Computed values

Q: What does DFT-LDA give for a free-standing 2D crystal of SnPbSSe?
A: The calculated band gap is 1.16 eV.

Task: estimate the DFT (PBE) result for antiperovskite Mn$_3$ZnC (↑↓↑↓ spin stacking of (111) planes).
Answer: calculated density 7.095 g cm⁻³ and average nearest-neighbor distance 2.074 Å